Calculated properties

Crystal & Symmetry & Case & Functional & Density of states within about 0.2 eV of the Fermi energy [states/eV per atom] \\
\hline
rhombohedral Ca$_2$N (dicalcium nitride) & R-3m & (11-20) facet, 8.9 Å thick & LDA & 0.332 \\
TiNbSi4 & Pmma & (100) surface, 3.6 Å film & r2SCAN & 0.633 \\